{"formula": "CuOsO3", "sg": "I4122, tetragonal", "case": "nonmagnetic calculation", "xc": "r²SCAN+U", "volume per atom [Å3/atom]": 12.6}